Simulation summary

LiSnS2 in R-3m, (11-20) surface, 9.4 Å film / optPBE-vdW / density of states N(E) averaged over approximately E_F ± 0.2 eV 0.179 states/eV per atom
Nb2MoGa2 in P4/mbm, neutral oxygen interstitial, 30-atom cell, chemical potentials of the pure elements / HSE06 hybrid DFT (remark: doubtful: it includes the strain energy of another functional's geometry) / defect formation enthalpy ΔH_f -2.09 eV
PtS2Cl2 in C2/m / rVV10 / calculated band gap 0.76 eV
Ta4N5(100) in I4/m, 13.6 Å slab / r2SCAN+SOC / density of states N(E) averaged over approximately E_F ± 0.2 eV 0.272 states/eV per atom
KMnF4 in P21/c, (010) surface, 11.5 Å film / r2SCAN meta-GGA / magnetic moment 0.67 μB/atom
Al8C3N4 in R-3m, tantalum on the aluminum site (next to 3 C), 1 of 24 replaced / OFR2 (remark: doubtful: it includes the strain energy of another functional's geometry) / substitution energy 1.06 eV
Ga2AlAs3 in P3m1, Zn substituting for Al (site 2 of 2), 1 in 6 / r2SCAN meta-GGA / a 4.009 Å / c-axis lattice parameter 19.60 Å / mean dopant–neighbour distance over the 4 closest atoms 2.444 Å / relative variation of the volume per atom -0.232 %
Li2RhO2F in P-3m1, neutral vacant fluorine site, 54-atom host supercell / r2SCAN meta-GGA / average nearest-neighbor outward relaxation at the defect site 0.232 Å / max. displacement of host atoms 0.234 Å